formula; system; functional; remark; result
amorphous InGaZnO4 of low density (4.75 g/cm³); "O atom (bonded to 1 In and 2 Ga; 3.71 Å from the defect) at an O vacancy holding one H (charge -1; as H on metal; the missing O was bonded to 1 In, 1 Ga and 1 Zn; nearest metals In at 1.7 Å, Zn at 1.8 Å, Ga at 2.3 Å, In at 3.7 Å and In at 4.2 Å)"; r2SCAN; "such values missed their lab check; a learned potential made the glass; metals trap two of the electrons, and in HSE06 such forms are almost never as stable as charge +1"; "¹⁷O quadrupolar coupling constant C_Q 3.77 MHz; EFG tensor asymmetry 0.17"
amorphous In-Ga-Zn-O (In:Ga:Zn = 1:1:4); O atom (bonded to 1 In and 3 Zn at 1.94 to 2.20 Å) (the higher in coupling of 2 such), pristine, quenched model 1; r2SCAN with semicore states; "such values missed their lab check; a learned potential made the glass"; ¹⁷O quadrupolar coupling constant C_Q 2.62 MHz
amorphous Ga2O3; "O atom (bonded to 3 Ga; 3.43 Å from the defect) at an O vacancy (charge +2; the missing O was bonded to 3 Ga; nearest metals Ga at 2.6 Å, Ga at 2.8 Å, Ga at 2.8 Å, Ga at 3.0 Å and Ga at 3.2 Å)"; LAK on r2SCAN geometries; "such values missed their lab check; a learned potential made the glass"; ¹⁷O quadrupolar coupling constant C_Q 5.36 MHz
amorphous In-Ga-Zn-O (In:Ga:Zn = 3:1:1); O atom (bonded to 2 In and 2 Zn at 2.00 to 2.21 Å), pristine, quenched model 2; LAK on r2SCAN geometries; "such values missed their lab check; a learned potential made the glass; the sign means little, as η is near 1"; ¹⁷O quadrupolar coupling constant C_Q -2.04 MHz